Formula	Space group	System	Method	Remark	Result
kusachiite (copper bismuth oxide)	-	-	r²SCAN+D3(BJ)-ATM	not the ground state	net magnetic moment μ 0.1 μ_B/atom
LiAlSe2	R-3m	-	PET-OMat-S (machine-learned potential)	without LO-TO splitting	highest phonon wavenumber at q = 0 (without LO–TO splitting) 395 cm-1
YTl2BiS4 (yttrium thallium bismuth sulfide)	No. 10	-	GGA-PBEsol	-	hole conductivity effective mass (directional harmonic mean) 0.391 mₑ; arithmetic mean of the Voigt and Reuss shear moduli 26.44 GPa; polycrystalline Young's modulus (Hill) 67.38 GPa; Poisson's ratio from the Hill-averaged bulk and shear moduli 0.274; polycrystalline longitudinal elastic wave velocity v_l 3.549 km/s; polycrystalline shear wave velocity 1.979 km/s
intermetallic CaAuGaAl2	No. 107	-	GGA-PBEsol	-	volume per atom 19 Å³ per atom
Na2ThAs2 (sodium thorium arsenide)	No. 164	+2.4% biaxial strain in the (11-20) plane	r²SCAN	-	lowest optical phonon frequency at Γ (imaginary shown as negative) 92.10 cm-1
intermetallic ZrPdNiSn	No. 216	-	GGA-PBEsol	without LO-TO splitting	highest phonon wavenumber at q = 0 (without LO–TO splitting) 175 cm-1
MgTlAlSeTe3	No. 1	-	GGA-PBEsol	-	polycrystalline shear wave velocity 1.611 km/s; Θ_D (elastic) 169.2 K
Pd3In	Pm-3m	+2% uniaxial strain along [001]	mBEEF	-	volume per atom 16 Å³ per atom
ordered In0.8Ga0.2P0.2Sb0.8	No. 160	-	HSE	-	ΔE_f -0.2 eV atom⁻¹
ordered Mg0.5Hg0.5InF5	No. 2	-	GGA-PBEsol	-	Θ_D (elastic) 246.5 K
Rb2PdH6 (rubidium palladium hydride)	No. 225	-	LDA	-	lowest optical phonon frequency at Γ (imaginary shown as negative) 81.76 cm-1
intermetallic Ti2VRh	No. 123	-	HSE	-	ΔE_f -0.5 eV atom⁻¹
intermetallic MoRhCu2	No. 123	-	HISS	doubtful: it relaxed to a cell whose proportions differ from the given one's by over 8%	density of states within about 0.2 eV of the Fermi energy 0.497 states/eV per atom; average Fermi velocity 5.162 10⁵ m/s
Ag2CaSnS4 (silver calcium tin sulfide)	No. 121	-	MS0	-	ΔE_f -0.7 eV atom⁻¹
KPS	P21/m	-	LDA	without LO-TO splitting	highest phonon wavenumber at q = 0 (without LO–TO splitting) 551 cm-1
CdPbSe2 (cadmium lead selenide)	No. 123	-	RPA@r²SCAN	-	ΔE_f -0.6 eV atom⁻¹
RbCdIrIBr3Cl2	No. 1	-	GGA-PBEsol	-	B_0 15 GPa
YGaV2O8 (yttrium gallium vanadium oxide)	No. 82	on the lattice of YScV2O8	HSEsol	-	calculated bandgap energy 3.2 eV
ordered Al0.5In0.5P	No. 8	-	r²SCAN	-	ΔE_f -0.5 eV atom⁻¹
intermetallic Ca2PdSn	No. 123	-	BLYP	doubtful: it includes the strain energy of another functional's geometry	ΔE_f -0.7 eV atom⁻¹
Cs2SrF4 (cesium strontium fluoride)	No. 139	-	MS1	-	ΔE_f -3.2 eV atom⁻¹
CaHN	No. 40	-	HSE	-	ω_max(Γ) of the simulation cell 3332 cm-1
Zr2Mo	C2/m	-	rSCAN	-	density of states within about 0.2 eV of the Fermi energy 1.304 states/eV per atom; average Fermi velocity 3.334 10⁵ m/s
thortveitite (scandium disilicate)	-	-1.5% biaxial strain in the (100) plane	HSE	-	calculated lowest direct bandgap 6.725 eV; strain energy per atom 4.397 meV per atom; mean in-plane stress (negative in compression) -4.101 GPa